Calculated properties

Calculations on the polar Pca2₁ phase of HfO₂ with 6.25 cat.% Al and compensating vacancies on 1.56% of O sites (σ = 0, one Hf₃₀Al₂O₆₃ SQS supercell, coherent polarization reversal with polar/spacer layer exchange) with DFT (r2SCAN) (remark: not checked against measurements) yield an end-point energy difference of the switching path (final minus initial) at fixed dopant arrangement of 22.2 meV per formula unit and a switched charge density along c divided by two (P_s) of 42.3 μC cm⁻². With DFT (LDA), we obtain for polar orthorhombic (Pca21) Hf₀.₅Zr₀.₅O₂ with Ti on 25% of the cation sites (σ = 0, one Hf₁₂Zr₁₂Ti₈O₆₄ SQS supercell, coherent polarization reversal with polar/spacer layer exchange) (remark: not checked against measurements) an end-point energy difference of the switching path (final minus initial) at fixed dopant arrangement of -1.9 meV per formula unit and a switched charge density along c divided by two (P_s) of 58.4 μC cm⁻². Calculations on polar orthorhombic (Pca21) HfO2 with Sr on 6.25% of the cation sites and compensating vacancies on 3.12% of the O sites (stress-free, one quasi-random Hf30Sr2O62 cell, uniform polarization reversal with the polar and spacer layers swapping roles) with r²SCAN+rVV10 (remark: not checked against measurements) yield an end-point energy difference of the switching path (final minus initial) at fixed dopant arrangement of 56.6 meV per formula unit and a switched charge density along c divided by two (P_s) of 43.9 μC cm⁻². With DFT (r2SCAN), we obtain for the polar Pca2₁ phase of Hf₀.₅Zr₀.₅O₂ with 6.25 cat.% Y and compensating vacancies on 1.56% of O sites (Hf₁₅Zr₁₅Y₂O₆₃ SQS (one configuration), (001) film strained biaxially by +2%, collective polarization reversal, o-t-o path) (remark: not checked against measurements; the tetragonal structure is no minimum here, so the path may pass by others) an end-point energy difference of the switching path (final minus initial) at fixed dopant arrangement of 14.4 meV per formula unit and a switched charge density along c divided by two (P_s) of 39.2 μC cm⁻². Calculations on polar orthorhombic (Pca21) Hf₀.₅Zr₀.₅O₂ with Ti on 6.25% of the cation sites ((111) film with ε_xx = ε_yy = +1% in the film plane, one Hf₁₅Zr₁₅Ti₂O₆₄ SQS supercell, homogeneous reversal, former spacer layers carrying the polarization afterwards and former polar layers acting as spacers) with DFT (LDA) (remark: not checked against measurements) yield an end-point energy difference of the switching path (final minus initial) at fixed dopant arrangement of 0.0 meV per formula unit and a switched charge density along c divided by two (P_s) of 54.3 μC cm⁻². Calculations on the polar Pca2₁ phase of ZrO₂ with 3.12 cat.% Mg and compensating vacancies on 1.56% of O sites (Zr₃₁MgO₆₃ SQS (one configuration), (111) film strained biaxially by -2%, collective polarization reversal, o-t-o path) with r²SCAN+rVV10 (remark: not checked against measurements) yield an end-point energy difference of the switching path (final minus initial) at fixed dopant arrangement of 10.0 meV per formula unit, a switched charge density along c divided by two (P_s) of 52.3 μC cm⁻² and an OOP spontaneous polarization of 31.3 μC cm⁻².